LaPt2 on 4H-SiC(0001) | r2SCAN with HSE06 band edges (remark: this method failed its lab check) | n-type Schottky barrier height 1.84 eV | p-type Schottky barrier height 1.30 eV
1L GeSe/Nb(110) interface | r2SCAN+rVV10 with HSE06 band edges (remark: the sheet didn't stay whole; this method failed a lab check: a barrier's change between two contacts, against spectra) | n-type Schottky barrier height 0.925 eV | p-type Schottky barrier height 0.945 eV
I41md NbP(001) on P21 HfZrO4(001) [ferroelectric hafnia (100)] | r2SCAN+rVV10 with HSE06 band edges (remark: this method failed a lab check: a barrier's change between two metals on one substrate) | n-type Schottky barrier height 1.80 eV | p-type Schottky barrier height 3.92 eV
interface between Nb3In and Ge(110) | r2SCAN with HSE06 band edges (remark: this method failed its lab check) | n-type Schottky barrier height 0.52 eV | p-type Schottky barrier height 0.14 eV
Co dopant on the interfacial Pt site of the PtSi(110)/Si(111) contact, 1.3×10¹⁴ per cm² | r²SCAN (remark: an idealized interface; this method failed its lab check) | n-type Schottky barrier height 0.44 eV | ΦBp 0.33 eV
monolayer MoSSe (Se side down) on Y(0001) | r2SCAN+rVV10 with HSE06 band edges (remark: this method failed a lab check: a barrier's change between two contacts, against spectra) | n-type Schottky barrier height 0.655 eV | p-type Schottky barrier height 1.292 eV
a-Ga0.9Lu0.1O1.09N0.27 gate dielectric on GaN | r2SCAN with hybrid band edges (remark: a learned potential made the glass; this method failed a lab check: barrier for electrons) | barrier height for electrons going from GaN to Ga0.9Lu0.1O1.09N0.27 0.463 eV
Re(0001)/fluorite-structured CdF2(110) interface | r2SCAN+rVV10 with HSE06 band edges | n-type Schottky barrier height 1.03 eV
1L ZrS2/Pt(111) interface | r2SCAN+rVV10 with HSE06 band edges (remark: this method failed a lab check: a barrier's change between two contacts, against spectra) | n-type Schottky barrier height 0.758 eV | p-type Schottky barrier height 1.228 eV
interface between HfNi2Si2 and InAlP2(001) | r2SCAN with HSE06 band edges (remark: this method failed its lab check) | n-type Schottky barrier height 1.06 eV | p-type Schottky barrier height 1.17 eV
Bi(0001)/zabuyelite-structured Li2CO3(001) interface | r2SCAN+rVV10 with HSE06 band edges | n-type Schottky barrier height 3.43 eV
C2/m CuAl(001) on F-43m ErAuSn(110) | r2SCAN+rVV10 with HSE06 band edges (remark: this method failed a lab check: a barrier's change between two metals on one substrate; 4f levels left out) | n-type Schottky barrier height 0.16 eV | p-type Schottky barrier height -0.13 eV
interface between LuSi and Si(100), with interfacial Er | r2SCAN with HSE06 band edges (remark: this method failed its lab check; 4f levels left out) | n-type Schottky barrier height 0.26 eV | p-type Schottky barrier height 0.86 eV
P63/mcm Ti5Si3(10-10)/F-43m CdTe(110) interface | r2SCAN+rVV10 with HSE06 band edges (remark: this method failed a lab check: a barrier's change between two metals on one substrate) | n-type Schottky barrier height 0.17 eV | p-type Schottky barrier height 1.12 eV
Fm-3m PrH2(110)/R-3c LaAlO3(10-14) interface | r2SCAN+rVV10 with HSE06 band edges (remark: this method failed a lab check: a barrier's change between two metals on one substrate; 4f levels left out) | n-type Schottky barrier height 0.67 eV | p-type Schottky barrier height 4.57 eV
Al(111)/fluorite-structured CaF2(110) interface | r2SCAN+rVV10 with HSE06 band edges | n-type Schottky barrier height 2.79 eV
LaRh3 on 6H-SiC(000-1) | r2SCAN with HSE06 band edges (remark: this method failed its lab check) | n-type Schottky barrier height 1.08 eV | p-type Schottky barrier height 1.83 eV
interface between WC and 4H-SiC(0001) | r2SCAN with HSE06 band edges (remark: this method failed its lab check) | n-type Schottky barrier height 1.81 eV | p-type Schottky barrier height 1.33 eV; vs expt.: WC on SiC: Schottky barrier for holes 1.81 eV (p-type, CVD WC); WC on SiC (4H): Schottky barrier for electrons 1.12 eV (as-deposited contact, average, forward I-V)
Pm-3m RuAl(100)/Fm-3m CaS(100) interface | r2SCAN+rVV10 with HSE06 band edges (remark: this method failed a lab check: a barrier's change between two metals on one substrate) | n-type Schottky barrier height 0.61 eV | p-type Schottky barrier height 2.78 eV
P-3m1 Ag2F(01-11)/P-1 Te3SeO8(001) interface | r2SCAN+rVV10 with HSE06 band edges (remark: this method failed a lab check: a barrier's change between two metals on one substrate) | n-type Schottky barrier height 1.20 eV | p-type Schottky barrier height 2.72 eV
P42/mnm CrO2(100)/Ia-3 Dy2O3(110) interface | r2SCAN+rVV10 with HSE06 band edges (remark: this method failed a lab check: a barrier's change between two metals on one substrate; 4f levels left out) | n-type Schottky barrier height 3.23 eV | p-type Schottky barrier height 2.26 eV
R-3 Mo3Te4(11-20)/P-3m1 SnS2(0001) interface | r2SCAN+rVV10 with HSE06 band edges (remark: this method failed a lab check: a barrier's change between two metals on one substrate) | n-type Schottky barrier height 0.46 eV | p-type Schottky barrier height 1.82 eV
interface between Sc3In and GaP(100) | r2SCAN with HSE06 band edges (remark: this method failed its lab check) | n-type Schottky barrier height 0.82 eV | p-type Schottky barrier height 1.42 eV
interface between LaGe and Si(110) | r2SCAN with HSE06 band edges | n-type Schottky barrier height 0.46 eV | p-type Schottky barrier height 0.65 eV
In(101)/Li-terminated γ-LiAlO2-structured LiAlO2(101) interface | r2SCAN+rVV10 with HSE06 band edges | n-type Schottky barrier height 2.26 eV
P63/mmc Ti2AlC(0001)/F-43m AlSb(110) interface | r2SCAN+rVV10 with HSE06 band edges (remark: this method failed a lab check: a barrier's change between two metals on one substrate) | n-type Schottky barrier height 0.80 eV | p-type Schottky barrier height 0.75 eV
Tl(0001) on MgGa2O4(001) (spinel structure) | r2SCAN+rVV10 with HSE06 band edges | n-type Schottky barrier height 1.06 eV
amorphous Si0.9La0.1O1.19N0.51 on GaN | r2SCAN with hybrid band edges (remark: a learned potential made the glass; this method failed a lab check: barrier for electrons) | barrier height for electrons going from GaN to Si0.9La0.1O1.19N0.51 3.348 eV
P63/mmc Ru(0001)/Fm-3m CaF2(111) interface | r2SCAN+rVV10 with HSE06 band edges (remark: this method failed a lab check: a barrier's change between two metals on one substrate) | n-type Schottky barrier height 3.38 eV | p-type Schottky barrier height 6.12 eV
interface between ScSi and Si(111), with interfacial Ga | r2SCAN with HSE06 band edges (remark: this method failed its lab check) | n-type Schottky barrier height 0.60 eV | p-type Schottky barrier height 0.52 eV
interface between PtSi and CdZnTe2(001) | r2SCAN with HSE06 band edges (remark: this method failed a lab check: a barrier's change between two contacts on one III–V crystal; this method failed a lab check: a barrier's change between two nitrides or other such compounds on Si or Ge) | n-type Schottky barrier height 0.73 eV | p-type Schottky barrier height 0.74 eV
MgIr2 on AlP(001) | r2SCAN with HSE06 band edges (remark: this method failed its lab check) | n-type Schottky barrier height 0.61 eV | p-type Schottky barrier height 1.64 eV